We ran PBEsol ΔSCF on r2SCAN geometries on a missing Ga atom in beta-gallium(III) oxide (charge -3, on the Ga site with 4 O at 1.84 to 1.87 Å, atom: Ga with 6 O at 1.94 to 2.01 Å, part of the defect) (remark: such values missed their lab check, which had only other elements) and found that its ΔEB(Ga 2p) relative to the perfect-crystal Ga site average is -1.81 eV.

When a Ga atom (neighbours O at 1.83, 1.83, 1.84 and 1.89 Å; nearest metal Zn at 2.94 Å; 2.18 Å from the defect) at an O vacancy (charge +2; the missing O was bonded to 3 In and 1 Ga; nearest metals Ga at 2.2 Å, In at 2.2 Å, In at 2.3 Å, In at 2.6 Å and Ga at 3.4 Å) in amorphous-phase InGaZnO₄ is calculated with r2SCAN ΔSCF (remark: not checked against measurements; a learned potential made the glass; without the cell's charged background, about 0.2 eV higher per unit of positive charge), the Ga 2p XPS binding energy shift vs. the mean over Ga atoms in the defect-free film is 0.85 eV.